Calculated properties

## diamond cubic Si [Fd-3m], Fe on Si's site, charge +1, spin 3/2, about Cs symmetry, nucleus: Si with 3 Si at 2.32 to 2.37 Å and 1 Fe at 2.39 Å, 2.39 Å from the atom with the most spin, mean of 2 alike
r2SCAN on HSE06 geometries results
remark: not fully relaxed; another electronic state than HSE06's; may be spin-contaminated; sensitive to the k-mesh; rough, as it's sensitive to the k-mesh; the isotropic part lacks core polarization
A_iso(²⁹Si): 6.74 MHz
anisotropic ²⁹Si hyperfine constant b (A∥ = a + 2b): 1.07 MHz

## 3C-SiC [F-43m], vacancy of C next to a vacancy of Si, 3C polytype, charge 0, spin 1, about C3v symmetry, nucleus: Si with 4 C at 1.88 to 1.89 Å, 4.65 Å from the atom with the most spin, mean of 3 alike
HSE06 hybrid DFT results
remark: the isotropic part lacks core polarization
A_iso(²⁹Si): -1.50 MHz
anisotropic ²⁹Si hyperfine constant b (A∥ = a + 2b): -0.32 MHz

## alpha-quartz SiO2, copper in an interstitial position paired with aluminum replacing silicon, charge +1, spin 1/2, about C1 symmetry, nucleus: Si with 4 O at 1.59 to 1.64 Å, 2.8 Å from the atom with the most spin
DD-PBE0 on HSE06 geometries results
remark: the isotropic part lacks core polarization
A_iso(²⁹Si): 2.30 MHz
anisotropic ²⁹Si hyperfine constant b (A∥ = a + 2b): 0.48 MHz

## β-Si3N4, carbon replacing silicon paired with boron replacing silicon, charge +1, spin 1, about Cs symmetry, nucleus: Si with 4 N at 1.73 to 1.75 Å, 3.15 Å from the atom with the most spin, mean of 2 alike
r2SCAN on HSE06 geometries results
remark: the isotropic part lacks core polarization
A_iso(²⁹Si): 3.74 MHz
anisotropic ²⁹Si hyperfine constant b (A∥ = a + 2b): -0.51 MHz

## zinc blende SiGe, silicon interstitial, an ordered alloy, charge +1, spin 1/2, about C1 symmetry, nucleus: Si with 4 Ge at 2.39 to 2.41 Å, 3.29 Å from the atom with the most spin
r2SCAN on HSE06 geometries results
remark: this charge is never the stable one; sensitive to the k-mesh; the isotropic part lacks core polarization
A_iso(²⁹Si): -21.1 MHz
anisotropic ²⁹Si hyperfine constant b (A∥ = a + 2b): 0.42 MHz